[r2SCAN] YScMn2Si2C [Cm]: elastic stiffness C11 = 197 GPa, elastic stiffness C12 = 69.3 GPa, elastic stiffness C13 = 38.2 GPa, elastic stiffness C22 = 167 GPa, elastic stiffness C23 = 91.2 GPa, elastic stiffness C33 = 184 GPa
[r2SCAN+rVV10] C₁₃H₁₈N₂O [#4]: n(C 2p) per atom summed over filled states = 2.9, band center ε_2p − E_VBM of occupied C states = -4.89 eV, n(H 1s) per atom summed over filled states = 0.7, band center ε_1s − E_VBM of occupied H states = -5.46 eV, n(O 2p) per atom summed over filled states = 4.7, band center ε_2p − E_VBM of occupied O states = -3.07 eV
[r2SCAN] yttrium magnesium carbide Y₄Mg₂C [#65]: average interband contribution to Im(ε) in the 800–2500 nm range = 29
[r2SCAN] Sc6BiAs2S3 [C2/m]: C_abs/V of a small sphere in water (400–700 nm) = 15 μm²/μm³, C_abs/V of a small sphere in water (700–1350 nm) = 13 μm²/μm³
[r2SCAN+rVV10] La₈P₃NSe₄ [#166]: R(450 nm) = 27 %, R(550 nm) = 21 %, R(633 nm) = 12 %, R(650 nm) = 10 %
[r2SCAN] CaY₂Sn₉ intermetallic [#123]: Fermi-level density of states g(EF) in the presence of SOC = 0.57 per eV per atom
[r2SCAN] cerium nickel beryllium silicide Ce₂Ni₃BeSi₄ [#115]: R(450 nm) = 43 %, R(550 nm) = 47 %, R(633 nm) = 50 %, R(650 nm) = 51 %
[r2SCAN] Au₂ZnGa₂ intermetallic [#194]: free-carrier plasma energy without interband screening = 6.64 eV, minimum unscreened ħω_p over polarizations = 5.61 eV, lowest plasmon frequency = 10.97 eV, plasmonic FOM (−Re ε/Im ε) at 633 nm = 0.55, solar absorptance of an opaque sample = 27 %, visible light transmittance of a 10 nm film = 21 %
[r2SCAN] lanthanum yttrium sulfide LaY₂S₄ [#63]: spectral position of the reflectivity minimum = 650 nm, reflectance at the local minimum of the reflection spectrum = 10 %
[r2SCAN+rVV10] Pb3SeS2 [C2/c]: band center ε_3p − E_VBM of occupied S states = -2.72 eV
[r2SCAN with spin–orbit coupling] BiMgCo3O8 [R-3m]: valence-band spin splitting Δv = 0.00 meV, VB spin-splitting coefficient α = 0.00 eV Å, conduction-electron spin splitting = 0.00 meV, spin-splitting parameter α of the conduction band = 0.00 eV Å
[r2SCAN] Mn [#213]: volume dependence of the magnetic moment, ∂ln m/∂ln V = 0.81, B = 68.4 GPa; vs experimental value: Mn (I-43m): bulk modulus = 118 GPa (293 K)
[r2SCAN+rVV10] C₈H₂₂N₂O₇ [#4]: energy separation between the two highest valence bands = 0.00 eV
[r2SCAN] La₈Ir₅Pt intermetallic [#82]: mean La Bader volume = 22.3 Å^3, mean Ir Bader volume = 31.4 Å^3, mean Pt Bader volume = 31.4 Å^3
[r2SCAN] Ca2Ni3Rh [R-3m]: calculated VBM–CBM gap = 0.00 eV
[r2SCAN] YMg₂Au intermetallic [#63]: Mg–Au nearest-neighbor distance = 2.76 Å, Y–Au nearest-neighbor distance = 3.01 Å